Computed values

Compound & Case & Method & Remark & Enthalpy of mixing from the two-dimensional end members MnZnCl$_{4}$ and MgZnCl$_{4}$ of the same structure type [meV atom⁻¹] \\
\hline
MgMnZn$_{2}$Cl$_{8}$ & two-dimensional (2D) nanosheet & hybrid DFT (HSE06) & doubtful: it includes the strain energy of another functional's geometry & 0.160 \\